r2SCAN meta-GGA predicts that the (130) surface of orthorhombic Zr₃SiC (Cmcm) has a WF of 3.9 eV.
r2SCAN meta-GGA gives the (101̄1) surface of hexagonal Zr₂GaN (zirconium gallium nitride) (P6₃/mmc) a WF of 3.8 eV.
r2SCAN meta-GGA predicts that the (041) surface of orthorhombic Ru₅Si₃ (ruthenium silicide) (Pbam) has a WF of 4.8 eV.
r2SCAN+rVV10 gives the (100) surface of maslovite (BiPtTe) a WF of 4.4 eV.
r2SCAN+rVV10 predicts that the (100) surface of tetragonal Sc₂Ni₂In intermetallic (P4/mbm) (spin polarization neglected) has a WF of 3.5 eV.
r2SCAN meta-GGA predicts that the (001) surface of monoclinic PtTe₅ (platinum telluride) (P2/m) has a WF of 4.5 eV.
r2SCAN+rVV10 gives the (011) surface of MnP-type PtGe (Pnma) a WF of 4.9 eV.
r2SCAN+rVV10 gives the (100) surface of tetragonal KSrN₄ (potassium strontium nitride) (I4₁/amd) a WF of 1.6 eV.
r2SCAN meta-GGA predicts that the (001) surface of YNiC (P42/mmc) (no spin) has a WF of 2.1 eV.
r2SCAN meta-GGA predicts that the (022̄1) surface of rhombohedral LiFe₆Ge₄ (lithium iron germanide) (R3̄m) has a WF of 4.5 eV.
r2SCAN meta-GGA predicts that the (310) surface of monoclinic Ti₃Nb₂Mo intermetallic (C2/m) has a WF of 4.5 eV.
r2SCAN meta-GGA predicts that the (011) surface of orthorhombic AlTi₂O₅ (aluminum titanium oxide) (Cmcm) has a WF of 3.5 eV.